Computed values

BiAg47S24 [Amm2] by r2SCANh => decomposition energy (negative if stable) 22 meV/atom
FeWGe [F-43m] by DFT-r2SCAN (remark: with spin-orbit coupling) => decomposition energy (negative if stable) 93 meV/atom
Ti8Na8S31 [P1] by r2SCAN+rVV10 => decomposition energy (negative if stable) 23 meV/atom
Ti2LaNaO6 [Pmn21] by DFT-r2SCAN => decomposition energy (negative if stable) 23 meV/atom
Zr4Nb4Si8Sb4Se3S [P4mm] by DFT-r2SCAN => decomposition energy (negative if stable) 10 meV/atom, electronic density of states at the Fermi level N(EF) 0.19 per eV per atom
NiLa2BaO5 [P-421m] by r2SCAN+U+rVV10 => decomposition energy (negative if stable) 42 meV/atom
PaLuO4 [P4/mmm] by DFT-HSE06 => decomposition energy (negative if stable) -119 meV/atom
Ba2AgPb2AsTe3 [P-6m2] by r2SCAN+rVV10 => decomposition energy (negative if stable) 96 meV/atom
HfAl4C4 [P63mc] by DFT-r2SCAN => decomposition energy (negative if stable) 21 meV/atom
Al2CS [P-4m2] by DFT-r2SCAN => decomposition energy (negative if stable) 48 meV/atom
V7TaAl6Ga3Zn14CuN32 [P1] by DFT-r2SCAN => decomposition energy (negative if stable) 25 meV/atom
Rh4In3Li2NaF24 [R-3] by DFT-r2SCAN => decomposition energy (negative if stable) 24 meV/atom, E_coh 3.98 eV atom⁻¹